## Si(001)-(2×1) surface terminated with hydrogen except at the reaction site, band of the umbrella of SiH3 bonded to Ge (2 modes per cell) at the reacting site after the step Si2H6(g) → SiH3* + SiH3* (at neighbouring atoms of two dimers in one row (bare Ge and bare Ge)), cell area 2.4 nm²
rev-vdW-DF2 results
remark: the product may have lower forms
mean harmonic wavenumber weighted by IR intensity: 835 cm-1

## Ta(CH₃)NCl₂ on N-terminated ε-TaN(101̄1)
r2SCAN+rVV10//rev-vdW-DF2 results
remark: the same calculation in rev-vdW-DF2 missed its lab check
reaction energy of formation from solid tantalum and the gases CH₄, HCl, NH₃ and H₂: -5.58 eV

## β-silicon nitride in No. 176, iron incorporated on the silicon sublattice
DD-RSH-CAM results
remark: this method missed its lab check
lowest thermodynamically stable charge state: -2 e

## amorphous SiO₂ surface with Si-CH₃ species at an areal density of 4.1 nm⁻², surface C atom (bonded to 3 H, and to B of the adsorbate; 2.0 Å below the adsorbate-free surface's top heavy atom) beside reacted BF3 (split into CH3BF2 (with CH3 from the slab, with no bond to the surface) and F (on Si)), areal coverage of 0.69 per square nanometer
r2SCAN ΔSCF on r2SCAN+rVV10 geometries results
remark: its lab check passed, but had no case like this; one small patch, and a learned potential made the glass; other products may be lower
C 1s XPS peak position on a binding-energy scale zeroed at the adsorbate-free surface's vacuum level and calibrated with one measured line: 289.14 eV